DFT results

crystal; symmetry; case; theory; result
SrOsO3; Pm-3m; -; r²SCAN; "minimum plasma frequency over polarization directions 0.53 eV; solar absorptivity of a planar surface 52 %; LSPR quality factor −ε′/ε″ (λ = 633 nm) 0.79; 633 nm reflectivity 29 %; light transmittance τv of a layer of thickness 10 nm under daylight illumination 94 %; reflectance difference between polarizations at 633 nm 81 points"
Cs₃PtAu₂; P6₃/mmc; wavelength: 1064, thickness: 10; PBEsol; "minimum plasma frequency over polarization directions 1.05 eV; width of the transparency window above the lowest plasmon 0.00 eV; 1064 nm reflectivity 38 %; LSPR quality factor −ε′/ε″ (λ = 1064 nm) 0.23; lightness L* 61; CIELAB red–green component 7"
NaSnTa2S4; R-3m; wavelength: 633, thickness: 10; r²SCAN; "minimum plasma frequency over polarization directions 0.70 eV; 633 nm reflectivity 31 %; LSPR quality factor −ε′/ε″ (λ = 633 nm) 0.00; lightness L* 66; CIELAB red–green component -4; b* component in CIE L*a*b* color space 0.00"
cubic strontium molybdate(IV); Pm3̄m; -; r²SCAN; "minimum plasma frequency over polarization directions 1.95 eV; solar absorptivity of a planar surface 46 %; LSPR quality factor −ε′/ε″ (λ = 633 nm) 1.20; 633 nm reflectivity 66 %; light transmittance τv of a layer of thickness 10 nm under daylight illumination 73 %; reflectance difference between polarizations at 633 nm 7 points"
Li₂PtN; P6/mmm; -; r2SCAN+rVV10; "minimum plasma frequency over polarization directions 2.31 eV; solar absorptivity of a planar surface 51 %; LSPR quality factor −ε′/ε″ (λ = 1550 nm) 4.62; 1550 nm reflectivity 40 %; light transmittance τv of a layer of thickness 10 nm under daylight illumination 70 %; reflectance difference between polarizations at 1550 nm 85 points"
CaY₂C₆; C2/m; wavelength: 532, thickness: 10; PBEsol; "minimum plasma frequency over polarization directions 3.54 eV; width of the transparency window above the lowest plasmon 0.59 eV; 532 nm reflectivity 47 %; LSPR quality factor −ε′/ε″ (λ = 532 nm) 1.81; lightness L* 81; CIELAB red–green component 7"
ordered Ba₀.₅Sr₀.₅; Pm3̄m; wavelength: 633, thickness: 10; r²SCAN; "minimum plasma frequency over polarization directions 2.33 eV; ratio of the two largest principal plasma energies (smaller/larger) 1; 633 nm reflectivity 66 %; LSPR quality factor −ε′/ε″ (λ = 633 nm) 1.11; lightness L* 82; CIELAB red–green component 0.00"
SrMg₂Cd; Fm3̄m; wavelength: 633, thickness: 10; PBEsol; "minimum plasma frequency over polarization directions 4.33 eV; 633 nm reflectivity 66 %; LSPR quality factor −ε′/ε″ (λ = 633 nm) 0.61; lightness L* 84; CIELAB red–green component 1; b* component in CIE L*a*b* color space -4"
NiTe2; Pa-3; wavelength: 250, thickness: 10; PBEsol; "minimum plasma frequency over polarization directions 3.06 eV; ratio of the two largest principal plasma energies (smaller/larger) 1; photon-energy span of the hyperbolic band 0.00 eV; reflectance difference between polarizations at 250 nm 0 points"
Li₂MgGa; F4̄3m; -; r²SCAN; "minimum plasma frequency over polarization directions 6.42 eV; solar absorptivity of a planar surface 32 %; LSPR quality factor −ε′/ε″ (λ = 250 nm) 1.72; 250 nm reflectivity 69 %; light transmittance τv of a layer of thickness 10 nm under daylight illumination 39 %; reflectance difference between polarizations at 250 nm 0 points"
rhodium monotelluride; Pm3̄m; wavelength: 633, thickness: 10; PBEsol; "minimum plasma frequency over polarization directions 7.10 eV; 633 nm reflectivity 50 %; LSPR quality factor −ε′/ε″ (λ = 633 nm) 0.00; lightness L* 77; CIELAB red–green component 4; b* component in CIE L*a*b* color space -10"
Sc₄NCl₆; Pbam; -; r2SCAN+rVV10; "minimum plasma frequency over polarization directions 0.50 eV; solar absorptivity of a planar surface 70 %; LSPR quality factor −ε′/ε″ (λ = 633 nm) 0.00; 633 nm reflectivity 29 %; light transmittance τv of a layer of thickness 10 nm under daylight illumination 54 %; reflectance difference between polarizations at 633 nm 25 points"
KBi; Pmma; -; r²SCAN; "minimum plasma frequency over polarization directions 1.90 eV; solar absorptivity of a planar surface 49 %; LSPR quality factor −ε′/ε″ (λ = 1550 nm) 0.00; 1550 nm reflectivity 35 %; reflectance difference between polarizations at 1550 nm 54 points; ratio of the two largest principal plasma energies (smaller/larger) 0.47"
RbTlCl; Cmcm; -; r2SCAN+rVV10; "minimum plasma frequency over polarization directions 0.03 eV; solar absorptivity of a planar surface 46 %; LSPR quality factor −ε′/ε″ (λ = 633 nm) 0.32; 633 nm reflectivity 50 %"
2H-NbS2; P63/mmc; wavelength: 633, thickness: 10; PBEsol; "minimum plasma frequency over polarization directions 2.53 eV; ratio of the two largest principal plasma energies (smaller/larger) 1; 633 nm reflectivity 25 %; LSPR quality factor −ε′/ε″ (λ = 633 nm) 0.00; lightness L* 61; CIELAB red–green component -1"
LiPtBi; F4̄3m; wavelength: 450, thickness: 10; r²SCAN; "minimum plasma frequency over polarization directions 6.49 eV; 450 nm reflectivity 33 %; LSPR quality factor −ε′/ε″ (λ = 450 nm) 0.04; lightness L* 84; CIELAB red–green component 2; b* component in CIE L*a*b* color space 30"
ordered Mg₂.₅Hg₀.₅Ga₁.₅Al₀.₅; R3m; wavelength: 800, thickness: 10; PBE; "minimum plasma frequency over polarization directions 8.51 eV; 800 nm reflectivity 92 %; LSPR quality factor −ε′/ε″ (λ = 800 nm) 3.70; lightness L* 89; CIELAB red–green component -1; b* component in CIE L*a*b* color space -5"
NaNb₂S₄; Pmm2; -; r2SCAN+rVV10; "minimum plasma frequency over polarization directions 0.62 eV; solar absorptivity of a planar surface 70 %; LSPR quality factor −ε′/ε″ (λ = 633 nm) 0.00; 633 nm reflectivity 27 %"
CdSb₇As; Cm; wavelength: 633, thickness: 10; r2SCAN+rVV10; "minimum plasma frequency over polarization directions 0.95 eV; 633 nm reflectivity 66 %; LSPR quality factor −ε′/ε″ (λ = 633 nm) 0.07; lightness L* 86; CIELAB red–green component 1; b* component in CIE L*a*b* color space -5"
Na₃PoTe₂; Cmcm; -; r2SCAN+rVV10; "minimum plasma frequency over polarization directions 1.08 eV; solar absorptivity of a planar surface 58 %; LSPR quality factor −ε′/ε″ (λ = 633 nm) 8.19; 633 nm reflectivity 39 %; light transmittance τv of a layer of thickness 10 nm under daylight illumination 95 %; reflectance difference between polarizations at 633 nm 87 points"
Li₂Sb; Fm3̄m; -; r²SCAN; "minimum plasma frequency over polarization directions 4.62 eV; solar absorptivity of a planar surface 36 %; LSPR quality factor −ε′/ε″ (λ = 555 nm) 1.65; 555 nm reflectivity 58 %; light transmittance τv of a layer of thickness 10 nm under daylight illumination 91 %; reflectance difference between polarizations at 555 nm 0 points"
Sr3N; P63/mcm; -; r²SCAN; "minimum plasma frequency over polarization directions 2.66 eV; solar absorptivity of a planar surface 51 %; LSPR quality factor −ε′/ε″ (λ = 633 nm) 0.24; 633 nm reflectivity 28 %; light transmittance τv of a layer of thickness 10 nm under daylight illumination 77 %"
TiWO₄; C2/m; wavelength: 633, thickness: 200; PBEsol; "minimum plasma frequency over polarization directions 1.73 eV; 633 nm reflectivity 12 %; LSPR quality factor −ε′/ε″ (λ = 633 nm) 0.00; lightness L* 45; CIELAB red–green component 1; b* component in CIE L*a*b* color space -11"
MgAuIn; F4̄3m; wavelength: 633, thickness: 10; PBE; "minimum plasma frequency over polarization directions 7.31 eV; 633 nm reflectivity 82 %; LSPR quality factor −ε′/ε″ (λ = 633 nm) 2.32; lightness L* 81; CIELAB red–green component 24; b* component in CIE L*a*b* color space 0.00"